InAsO4 in I41/amd by DFT-PBEsol → volume 12.3 Å³/atom
monoclinic Be2 Hg1 S4 Zn1 in #8 by DFT-HSE06 → volume 18.3 Å³/atom
BaAgGaGe2 in I-4m2 by optB86b-vdW (remark: doubtful: it includes the strain energy of another functional's geometry) → formation energy -0.42 eV/atom
hexagonal molybdenum phosphide, F at the P position, 5.56% F substitution by TM → density of states within about 0.4 eV of the Fermi level 0.479 states/eV per atom
tetragonal Ag1 Au1 Pd2 Sb8 in #139 by DFT-HSE06 (remark: doubtful: it includes the strain energy of another functional's geometry) → formation energy -0.10 eV/atom
TlSe-type In0.5Ga0.5Se, neutral In monovacancy, 32-atom simulation cell by DFT-r2SCAN → mean outward shift of the defect site's first shell of neighbours -0.151 Å
monoclinic Al10 Cu2 Pt3 in #12, neutral antisite Al on the Pt sublattice (site 1 of 2), 45-atom simulation cell by DFT-r2SCAN → density of states within about 0.4 eV of the Fermi level 0.319 states/eV per atom
orthorhombic Cd1 Mg2 S2 Se1 in #36 by PET-MAD-S 1.6 (machine-learned potential) → volume 24.6 Å³/atom
tetragonal Au2 Nb1 Zn3 in #123, (101) surface, film thickness 11.1 Å by r2SCAN+SOC (remark: doubtful: it includes the strain energy of another functional's geometry) → surface energy 1.32 J/m2
monoclinic Ni1 Si2 Ta2 in #12 by DFT-r2SCAN → density of states within about 0.4 eV of the Fermi level 0.262 states/eV per atom, shear modulus (Hill average) 143.3 GPa, Young's modulus (Hill average) 357.0 GPa, Poisson's ratio (Hill average) 0.245, longitudinal speed of sound in a polycrystal 6.112 km/s, transverse speed of sound in a polycrystal 3.551 km/s
orthorhombic Pd3 Se2 in #63 by MACE-MPA-0 (machine-learned potential) (remark: without LO-TO splitting) → highest zone-center phonon 145 cm-1
CaNi5 in P6/mmm, neutral H interstitial, 36-atom cell by DFT-PBEsol → density of states within about 0.4 eV of the Fermi level 1.377 states/eV per atom, spin polarisation near the Fermi level -35.50 %, net spin moment of the cell 11.86 μB, largest spin moment on one atom 0.480 μB
monoclinic Al2 Cu2 S1 Te3 in #5, Br at the Te position (site 1 of 2), on 1 of 12 sublattice sites by DFT-r2SCAN → lattice constant a 12.86 Å, lattice constant b 5.853 Å, lattice constant c 5.915 Å, mean distance from the doped site to its 4 nearest neighbours 2.870 Å, change in volume per atom 0.639 %
tetragonal Ga1 Sb3 Zr2 in #115, neutral antisite Ga on the Zr sublattice, 24-atom simulation cell by DFT-r2SCAN → mean outward shift of the defect site's first shell of neighbours 0.050 Å, largest shift of a host atom 0.188 Å
tetragonal Nb1 Pd3 Zn2 in #123 by DFT-r2SCAN → density of states within about 0.2 eV of the Fermi level 0.378 states/eV per atom
cubic Al7 Ni1 in #225, Zn at the Al position (next to 12 Al), on 1 of 28 sublattice sites by DFT-HSE06 → substitution energy 0.28 eV